| crystal | case | method | remark | result |
|---|---|---|---|---|
| Ga on Si's site near the interface of SiO2 on the polar faces of GaN | 2.0 Å into the amorphous SiO2 from interface 2, the N face, (000-1), of GaN against SiO2, at a site bonded to 1 N + 3 O | HSE06 | one site in one model; this method missed its lab check; includes rebonding | defect level above the GaN VBM for a change of charge from 0 to -1 with atoms frozen in the initial-state geometry 2.18 eV; relaxation energy after the vertical transition from charge 0 to -1 1.05 eV; defect level above the GaN VBM for a change of charge from -1 to 0 with atoms frozen in the initial-state geometry 0.09 eV; relaxation energy after the vertical transition from charge -1 to 0 1.05 eV; configuration-coordinate difference ΔQ between the 0 and -1 charge states 9.0 amu^½ Å |
| a Ga vacancy near the interface of pseudomorphic Al0.25Ga0.75N on GaN(0001) | 1.6 Å into the GaN from interface 2, the N face, (000-1), of GaN against Al0.25Ga0.75N, at a site bonded to 4 N | HSE06 | one site in one model; this method missed its lab check | defect level above the GaN VBM for a change of charge from -2 to -3 with atoms frozen in the initial-state geometry 2.93 eV; relaxation energy after the vertical transition from charge -2 to -3 0.70 eV; defect level above the GaN VBM for a change of charge from -3 to -2 with atoms frozen in the initial-state geometry 1.67 eV; relaxation energy after the vertical transition from charge -3 to -2 0.55 eV; configuration-coordinate difference ΔQ between the -2 and -3 charge states 1.8 amu^½ Å |
| an Al vacancy near the interface of pseudomorphic Al0.5Ga0.5N on GaN(0001) | 1.0 Å into the Al0.5Ga0.5N from interface 2, the N face, (000-1), of GaN against Al0.5Ga0.5N, at a site bonded to 4 N | HSE06 | one site in one model; this method missed its lab check | defect level above the GaN VBM for a change of charge from 0 to -1 with atoms frozen in the initial-state geometry 1.94 eV; relaxation energy after the vertical transition from charge 0 to -1 0.65 eV; defect level above the GaN VBM for a change of charge from -1 to 0 with atoms frozen in the initial-state geometry 0.75 eV; relaxation energy after the vertical transition from charge -1 to 0 0.55 eV; configuration-coordinate difference ΔQ between the 0 and -1 charge states 1.9 amu^½ Å |